| formula | space group | case | method | out-of-plane strain ε$_{⊥}$ for the (0001) orientation [%] |
|---|---|---|---|---|
| HfRhGe | #189 | -2% (0001) biaxial strain | DFT (r2SCAN) | 2.196 |